Computed values

r²SCAN gives La6Al3Ga2Ge (C2) a DOS near EF (about ±0.4 eV) of 0.879 states/eV per atom and an ω_max(Γ) of the simulation cell of 269.7 cm⁻¹. r²SCAN predicts that Pd3Pt3Ag2 (P2/m) has a DOS near EF (about ±0.4 eV) of 1.116 states/eV per atom, an ω_max(Γ) of the simulation cell of 215.1 cm⁻¹ and a formation energy referenced to the R-3m phases of Pt3Ag and Pd3Ag of -18.21 meV atom⁻¹. HSE06 gives LuPd2Ag (C2/m, no. 12) a DOS near EF (about ±0.4 eV) of 0.321 states/eV per atom. r²SCAN predicts that NiPdIn4 (P4/mmm, no. 123) (remark: doubtful) has a DOS near EF (about ±0.4 eV) of 0.364 states/eV per atom. rVV10 predicts that CuBrCl (P2/m, no. 10) has a DOS near EF (about ±0.4 eV) of 0.504 states/eV per atom, a spin polarization near the Fermi level of -21.72 %, an ω_max(Γ) of the simulation cell of 281.3 cm⁻¹ and a largest on-site spin moment of 0.473 μB. HSE06 predicts that NbVRu (Cm) has a DOS near EF (about ±0.4 eV) of 0.604 states/eV per atom and an ω_max(Γ) of the simulation cell of 338.5 cm⁻¹. HSE06 predicts that Ag3Si (C2/m, no. 12) has a DOS near EF (about ±0.4 eV) of 0.283 states/eV per atom. PBEsol gives Li2AgCu2 (I4/mmm) a DOS near EF (about ±0.4 eV) of 0.289 states/eV per atom and an ω_max(Γ) of the simulation cell of 418.2 cm⁻¹. r2SCAN+rVV10 predicts that In3Al5P6Bi2 (R3m) has a DOS near EF (about ±0.4 eV) of 0.126 states/eV per atom. r²SCAN predicts that Y3AgAu2Cu3In3 (Imm2, no. 44) has a DOS near EF (about ±0.4 eV) of 0.357 states/eV per atom, an ω_max(Γ) of the simulation cell of 175.3 cm⁻¹ and a formation energy referenced to the F-43m phases of YAgCuIn and YAuCuIn of -0.707 meV atom⁻¹. PBEsol gives hP12-WB2 a DOS near EF (about ±0.4 eV) of 0.269 states/eV per atom. GAM predicts that Y6Pd2LiZn3 (I4mm, no. 107) (in the unit cell of Y6Pd2LiAg3) has a DOS near EF (about ±0.4 eV) of 0.877 states/eV per atom. PBEsol gives TiTe2 (Fd-3m, no. 227) a DOS near EF (about ±0.4 eV) of 0.523 states/eV per atom. HISS predicts that Ba2Zn (C2/m, no. 12) has a DOS near EF (about ±0.4 eV) of 0.859 states/eV per atom. r2SCAN+SOC gives 1T-VS2 a DOS near EF (about ±0.4 eV) of 0.537 states/eV per atom, a largest on-site spin moment of 1.157 μB and a max. abs. orbital moment on a single atom of 0.013 μB. AM05 gives Ru5Si (P2/m, no. 10) a DOS near EF (about ±0.4 eV) of 1.043 states/eV per atom.